Simulation summary

| Crystal | Symmetry | Case | Functional | Remark | Result |
|---|---|---|---|---|---|
| tetragonal Cd3SnS4 | No. 121 | - | r2SCAN | without LO-TO splitting | highest Γ-point phonon frequency 279 cm-1 |
| orthorhombic ZrNi5 | No. 65 | uniaxial [010] strain of +0.8% | r²SCAN+SOC | - | mean atomic volume 12 Å³/atom |